Simulation summary

[r2SCAN] GdLu3O6 (Ibca): thermal-conductivity-weighted median phonon mean free path at room temperature from r2SCAN BTE calculations = 134.1 nm, four-phonon scattering fraction for heat-carrying modes at room temperature from the Boltzmann transport equation with r2SCAN = 2.6 %
[r2SCAN] Cs2Hg2ZnSnSb4 (Pmn21): thermal-conductivity-weighted median phonon mean free path at room temperature from r2SCAN BTE calculations = 27.4 nm, four-phonon scattering fraction for heat-carrying modes at room temperature from the Boltzmann transport equation with r2SCAN = 12.2 %
[r2SCAN] Ba2SrAu2Al2O5 (I4/mmm): thermal-conductivity-weighted median phonon mean free path at room temperature from r2SCAN BTE calculations = 3.0 nm, isotope-pure κ_ph at room temperature, averaged over directions (BTE, r2SCAN) = 2.40 W m⁻¹ K⁻¹, four-phonon scattering fraction for heat-carrying modes at room temperature from the Boltzmann transport equation with r2SCAN = 13.0 %
[r2SCAN] Pb7Mn2Si6O21 (R32): thermal-conductivity-weighted median phonon mean free path at room temperature from r2SCAN BTE calculations = 5.9 nm, four-phonon scattering fraction for heat-carrying modes at room temperature from the Boltzmann transport equation with r2SCAN = 20.0 %
[r2SCAN] WO2 (Pbcn): thermal-conductivity-weighted median phonon mean free path at room temperature from r2SCAN BTE calculations = 41.0 nm, four-phonon scattering fraction for heat-carrying modes at room temperature from the Boltzmann transport equation with r2SCAN = 1.5 %
[r2SCAN+rVV10] HfAs2S2 (R-3m): thermal-conductivity-weighted median phonon mean free path at room temperature from r2SCAN BTE calculations = 81.7 nm, four-phonon scattering fraction for heat-carrying modes at room temperature from the Boltzmann transport equation with r2SCAN = 13.0 %
[r2SCAN] Hf7TiO16 (P-1): thermal-conductivity-weighted median phonon mean free path at room temperature from r2SCAN BTE calculations = 42.7 nm, four-phonon scattering fraction for heat-carrying modes at room temperature from the Boltzmann transport equation with r2SCAN = 5.0 %, maximum directional lattice thermal conductivity at room temperature from the Boltzmann transport equation with r2SCAN = 6.30 W m⁻¹ K⁻¹
[r2SCAN] Ca6CBi2 (P-3m1): thermal-conductivity-weighted median phonon mean free path at room temperature from r2SCAN BTE calculations = 7.7 nm, four-phonon scattering fraction for heat-carrying modes at room temperature from the Boltzmann transport equation with r2SCAN = 10.7 %
[r2SCAN] LuTa7O19 (P-6c2): thermal-conductivity-weighted median phonon mean free path at room temperature from r2SCAN BTE calculations = 5.6 nm, four-phonon scattering fraction for heat-carrying modes at room temperature from the Boltzmann transport equation with r2SCAN = 15.0 %
[r2SCAN] Lu2CrTh3O12 (P-42m): thermal-conductivity-weighted median phonon mean free path at room temperature from r2SCAN BTE calculations = 15.9 nm, isotope-pure κ_ph at room temperature, averaged over directions (BTE, r2SCAN) = 5.55 W m⁻¹ K⁻¹, four-phonon scattering fraction for heat-carrying modes at room temperature from the Boltzmann transport equation with r2SCAN = 9.6 %
[r2SCAN+rVV10] BaMgHgSb2 (P3m1): thermal-conductivity-weighted median phonon mean free path at room temperature from r2SCAN BTE calculations = 55.8 nm, four-phonon scattering fraction for heat-carrying modes at room temperature from the Boltzmann transport equation with r2SCAN = 10.8 %
[r2SCAN] AgCu2Sc3Se6 (C2/m): thermal-conductivity-weighted median phonon mean free path at room temperature from r2SCAN BTE calculations = 2.8 nm, four-phonon scattering fraction for heat-carrying modes at room temperature from the Boltzmann transport equation with r2SCAN = 24.0 %
[r2SCAN+rVV10] Pb15TiO17 (Pmm2): thermal-conductivity-weighted median phonon mean free path at room temperature from r2SCAN BTE calculations = 22.9 nm, isotope-pure κ_ph at room temperature, averaged over directions (BTE, r2SCAN) = 3.71 W m⁻¹ K⁻¹, four-phonon scattering fraction for heat-carrying modes at room temperature from the Boltzmann transport equation with r2SCAN = 9.4 %
[r2SCAN+rVV10] SbAs3O6 (P21): thermal-conductivity-weighted median phonon mean free path at room temperature from r2SCAN BTE calculations = 10.6 nm, four-phonon scattering fraction for heat-carrying modes at room temperature from the Boltzmann transport equation with r2SCAN = 25.7 %
[r2SCAN] KTP-type KGa(PO4)F: thermal-conductivity-weighted median phonon mean free path at room temperature from r2SCAN BTE calculations = 27.0 nm, isotope-pure κ_ph at room temperature, averaged over directions (BTE, r2SCAN) = 1.84 W m⁻¹ K⁻¹, four-phonon scattering fraction for heat-carrying modes at room temperature from the Boltzmann transport equation with r2SCAN = 11.5 %
[r2SCAN] AgScV2Te4 (P2/m): thermal-conductivity-weighted median phonon mean free path at room temperature from r2SCAN BTE calculations = 3.7 nm, four-phonon scattering fraction for heat-carrying modes at room temperature from the Boltzmann transport equation with r2SCAN = 24.0 %
[r2SCAN+rVV10] CrVO2(OH)2 (P21/c): thermal-conductivity-weighted median phonon mean free path at room temperature from r2SCAN BTE calculations = 79.0 nm, four-phonon scattering fraction for heat-carrying modes at room temperature from the Boltzmann transport equation with r2SCAN = 4.0 %
[r2SCAN] Sr2EuMgSi2O8 (P-1): thermal-conductivity-weighted median phonon mean free path at room temperature from r2SCAN BTE calculations = 4.8 nm, four-phonon scattering fraction for heat-carrying modes at room temperature from the Boltzmann transport equation with r2SCAN = 15.3 %
[r2SCAN+rVV10] MnTe (F-43m): thermal-conductivity-weighted median phonon mean free path at room temperature from r2SCAN BTE calculations = 264.6 nm, four-phonon scattering fraction for heat-carrying modes at room temperature from the Boltzmann transport equation with r2SCAN = 46.9 %
[r2SCAN] Be4O3(SeO4) (P1): thermal-conductivity-weighted median phonon mean free path at room temperature from r2SCAN BTE calculations = 10.9 nm, isotope-pure κ_ph at room temperature, averaged over directions (BTE, r2SCAN) = 6.18 W m⁻¹ K⁻¹, four-phonon scattering fraction for heat-carrying modes at room temperature from the Boltzmann transport equation with r2SCAN = 18.9 %
[r2SCAN] MnPt3O8 (P2/m): thermal-conductivity-weighted median phonon mean free path at room temperature from r2SCAN BTE calculations = 182.0 nm, four-phonon scattering fraction for heat-carrying modes at room temperature from the Boltzmann transport equation with r2SCAN = 4.2 %
[r2SCAN+rVV10] Cu2Be13Te14 (P2221): thermal-conductivity-weighted median phonon mean free path at room temperature from r2SCAN BTE calculations = 12.4 nm, isotope-pure κ_ph at room temperature, averaged over directions (BTE, r2SCAN) = 3.17 W m⁻¹ K⁻¹, four-phonon scattering fraction for heat-carrying modes at room temperature from the Boltzmann transport equation with r2SCAN = 24.0 %
[r2SCAN+rVV10] patrónite (VS4): thermal-conductivity-weighted median phonon mean free path at room temperature from r2SCAN BTE calculations = 38.1 nm, four-phonon scattering fraction for heat-carrying modes at room temperature from the Boltzmann transport equation with r2SCAN = 10.0 %
[r2SCAN+rVV10] Cu2CdP8 (C2/c): thermal-conductivity-weighted median phonon mean free path at room temperature from r2SCAN BTE calculations = 9.1 nm, four-phonon scattering fraction for heat-carrying modes at room temperature from the Boltzmann transport equation with r2SCAN = 22.5 %